Calculated properties

GGA-PBEsol predicts that cubic sodium tantalate has a Hill-averaged shear modulus G$_{H}$ of 116.5 GPa, an aggregate Young's modulus Y (VRH) of 294.2 GPa, an elastic constant C$_{11}$ of 471.8 GPa, an elastic constant C$_{12}$ of 73.77 GPa and an elastic constant C$_{44}$ of 80.15 GPa. SevenNet-l3i5 (machine-learned potential) predicts that In2CS (I-42d) has a Hill-averaged shear modulus G$_{H}$ of 34.41 GPa, an aggregate Young's modulus Y (VRH) of 90.64 GPa, an elastic constant C$_{11}$ of 116.7 GPa, an elastic constant C$_{12}$ of 66.34 GPa, an elastic constant C$_{13}$ of 67.80 GPa and an elastic constant C$_{33}$ of 106.6 GPa. PET-OMat-S (machine-learned potential) predicts that CoIrNi$_{5}$ (I4mm) has a Hill-averaged shear modulus G$_{H}$ of 99.29 GPa, an aggregate Young's modulus Y (VRH) of 257.6 GPa, an elastic constant C$_{11}$ of 361.6 GPa, an elastic constant C$_{12}$ of 123.2 GPa, an elastic constant C$_{13}$ of 172.0 GPa and an elastic constant C$_{33}$ of 258.1 GPa. rev-vdW-DF2 gives InAsS (C2/m) (on the lattice of InSbS) a Hill-averaged shear modulus G$_{H}$ of 8.22 GPa, an aggregate Young's modulus Y (VRH) of 19.08 GPa and a Poisson's ratio (Voigt–Reuss–Hill average) of 0.161. PET-MAD-S 1.6 (machine-learned potential) predicts that Sc6SiTe4S (C2/m) has a Hill-averaged shear modulus G$_{H}$ of 36.93 GPa, an aggregate Young's modulus Y (VRH) of 92.18 GPa, a Poisson's ratio (Voigt–Reuss–Hill average) of 0.248, an isotropic aggregate V$_{P}$ of 4.722 km s⁻¹, a polycrystalline transverse sound velocity of 2.734 km s⁻¹ and a Debye temperature derived from elastic moduli of 315.2 K. PET-OMAD-S (machine-learned potential) predicts that Li$_{3}$Nb$_{2}$S$_{11}$ (C2/c) has a Hill-averaged shear modulus G$_{H}$ of 7.89 GPa, an aggregate Young's modulus Y (VRH) of 19.28 GPa, a Poisson's ratio (Voigt–Reuss–Hill average) of 0.221, an isotropic aggregate V$_{P}$ of 2.928 km s⁻¹, a polycrystalline transverse sound velocity of 1.752 km s⁻¹ and a Debye temperature derived from elastic moduli of 204.2 K. N12 gives Na2BeSnP2 (P3m1) (on the lattice of Na2BeGeP2) a Hill-averaged shear modulus G$_{H}$ of 27.73 GPa, an aggregate Young's modulus Y (VRH) of 71.85 GPa, an elastic constant C$_{11}$ of 154.3 GPa, an elastic constant C$_{12}$ of 42.66 GPa and an elastic constant C$_{13}$ of 21.79 GPa. PET-OMat-S (machine-learned potential) gives CaLa$_{2}$Zn$_{6}$ (P6/mmm) a Hill-averaged shear modulus G$_{H}$ of 17.88 GPa, an aggregate Young's modulus Y (VRH) of 47.39 GPa, an elastic constant C$_{11}$ of 89.89 GPa, an elastic constant C$_{12}$ of 44.69 GPa, an elastic constant C$_{13}$ of 32.53 GPa and an elastic constant C$_{33}$ of 43.98 GPa. HSE gives BaFeLaO$_{6}$Sn (Pc) (on the lattice of SrLaFeSnO6) a Hill-averaged shear modulus G$_{H}$ of 84.68 GPa, an aggregate Young's modulus Y (VRH) of 221.1 GPa, a maximum site-projected spin moment of 4.157 Bohr magnetons, a Poisson's ratio (Voigt–Reuss–Hill average) of 0.306, an isotropic aggregate V$_{P}$ of 6.510 km s⁻¹ and a polycrystalline transverse sound velocity of 3.443 km s⁻¹. r²SCAN predicts that CoPSe (P213) has a Hill-averaged shear modulus G$_{H}$ of 121.9 GPa, an aggregate Young's modulus Y (VRH) of 285.6 GPa, an elastic constant C$_{11}$ of 350.9 GPa, an elastic constant C$_{12}$ of 41.45 GPa and an elastic constant C$_{44}$ of 103.9 GPa. GGA-PBEsol gives Ca$_{3}$HgO (Pm-3m) (on the lattice of Ca3ZnO) (remark: doubtful) a Hill-averaged shear modulus G$_{H}$ of 35.58 GPa, an aggregate Young's modulus Y (VRH) of 88.57 GPa, an elastic constant C$_{11}$ of 91.57 GPa, an elastic constant C$_{12}$ of 40.88 GPa, a Poisson's ratio (Voigt–Reuss–Hill average) of 0.244 and an isotropic aggregate V$_{P}$ of 4.511 km s⁻¹. GGA-PBEsol predicts that Cl$_{4}$Li$_{2}$Mn (I-42m) has a Hill-averaged shear modulus G$_{H}$ of 5.10 GPa, an aggregate Young's modulus Y (VRH) of 13.47 GPa, an elastic constant C$_{11}$ of 14.58 GPa, an elastic constant C$_{12}$ of 9.58 GPa, an elastic constant C$_{13}$ of 11.84 GPa and an elastic constant C$_{33}$ of 19.41 GPa. r²SCAN gives Rb2AgAuH6 (I4/mmm) a Hill-averaged shear modulus G$_{H}$ of 11.32 GPa, an aggregate Young's modulus Y (VRH) of 27.60 GPa, an elastic constant C$_{11}$ of 30.50 GPa, an elastic constant C$_{12}$ of 5.59 GPa and an elastic constant C$_{13}$ of 11.14 GPa. SevenNet-l3i5 (machine-learned potential) predicts that HfTe3Se (Ama2) has a Hill-averaged shear modulus G$_{H}$ of 10.88 GPa, an aggregate Young's modulus Y (VRH) of 27.51 GPa, a Poisson's ratio (Voigt–Reuss–Hill average) of 0.265, an isotropic aggregate V$_{P}$ of 2.233 km s⁻¹, a polycrystalline transverse sound velocity of 1.263 km s⁻¹ and a Debye temperature derived from elastic moduli of 132.9 K. SevenNet-l3i5 (machine-learned potential) gives Cl$_{6}$InPbSc (P312) a Hill-averaged shear modulus G$_{H}$ of 4.24 GPa, an aggregate Young's modulus Y (VRH) of 11.59 GPa, an elastic constant C$_{11}$ of 26.17 GPa, an elastic constant C$_{12}$ of 18.88 GPa, an elastic constant C$_{13}$ of 9.88 GPa and an elastic constant C$_{33}$ of 13.89 GPa. PET-OMat-S (machine-learned potential) predicts that Ni$_{2}$PdSn (P4/mmm) has a Hill-averaged shear modulus G$_{H}$ of 63.31 GPa, an aggregate Young's modulus Y (VRH) of 167.6 GPa, an elastic constant C$_{11}$ of 226.1 GPa, an elastic constant C$_{12}$ of 121.4 GPa, an elastic constant C$_{13}$ of 130.8 GPa and an elastic constant C$_{33}$ of 205.3 GPa. MACE-MPA-0 (machine-learned potential) predicts that AlO$_{8}$ScTa$_{2}$ (P2) has a Hill-averaged shear modulus G$_{H}$ of 80.79 GPa, an aggregate Young's modulus Y (VRH) of 212.1 GPa, a Poisson's ratio (Voigt–Reuss–Hill average) of 0.313, an isotropic aggregate V$_{P}$ of 6.532 km s⁻¹, a polycrystalline transverse sound velocity of 3.409 km s⁻¹ and a Debye temperature derived from elastic moduli of 507.8 K. PET-OMat-S (machine-learned potential) predicts that MgO$_{4}$V$_{2}$ (R3m) (remark: not the ground state) has a Hill-averaged shear modulus G$_{H}$ of 55.76 GPa, an aggregate Young's modulus Y (VRH) of 149.8 GPa, an elastic constant C$_{11}$ of 256.3 GPa, an elastic constant C$_{12}$ of 128.6 GPa, an elastic constant C$_{13}$ of 103.4 GPa and an elastic constant C$_{33}$ of 253.9 GPa. GGA-PBEsol gives K2NaSbO4 (I-4) a Hill-averaged shear modulus G$_{H}$ of 8.04 GPa, an aggregate Young's modulus Y (VRH) of 22.12 GPa, an elastic constant C$_{11}$ of 75.27 GPa, an elastic constant C$_{12}$ of 18.11 GPa and an elastic constant C$_{13}$ of 31.00 GPa. MACE-MPA-0 (machine-learned potential) gives In$_{2}$LaMgPd$_{4}$ (R-3m) a Hill-averaged shear modulus G$_{H}$ of 24.29 GPa, an aggregate Young's modulus Y (VRH) of 65.86 GPa, an elastic constant C$_{11}$ of 133.7 GPa, an elastic constant C$_{12}$ of 74.77 GPa, an elastic constant C$_{13}$ of 55.40 GPa and an elastic constant C$_{33}$ of 80.69 GPa. r²SCAN predicts that LaBi2O4I (P4/mmm) has a Hill-averaged shear modulus G$_{H}$ of 35.43 GPa, an aggregate Young's modulus Y (VRH) of 90.09 GPa, an elastic constant C$_{11}$ of 152.8 GPa, an elastic constant C$_{12}$ of 70.46 GPa and an elastic constant C$_{13}$ of 31.14 GPa. PET-OMAD-S (machine-learned potential) gives Sc4ZrCd5 (P4/mmm) a Hill-averaged shear modulus G$_{H}$ of 28.54 GPa, an aggregate Young's modulus Y (VRH) of 75.93 GPa, an elastic constant C$_{11}$ of 87.51 GPa, an elastic constant C$_{12}$ of 66.70 GPa, an elastic constant C$_{13}$ of 69.11 GPa and an elastic constant C$_{33}$ of 87.19 GPa. PET-OMAD-S (machine-learned potential) predicts that HfZrGe2As2 (P4mm) has a Hill-averaged shear modulus G$_{H}$ of 65.82 GPa, an aggregate Young's modulus Y (VRH) of 165.8 GPa, an elastic constant C$_{11}$ of 193.3 GPa, an elastic constant C$_{12}$ of 83.77 GPa, an elastic constant C$_{13}$ of 66.52 GPa and an elastic constant C$_{33}$ of 216.0 GPa. HSE gives Al$_{3}$CoPtRh$_{3}$ (P4mm) a Hill-averaged shear modulus G$_{H}$ of 116.4 GPa, an aggregate Young's modulus Y (VRH) of 296.7 GPa, an elastic constant C$_{11}$ of 372.8 GPa, an elastic constant C$_{12}$ of 118.4 GPa, an elastic constant C$_{13}$ of 160.4 GPa and an elastic constant C$_{33}$ of 345.4 GPa.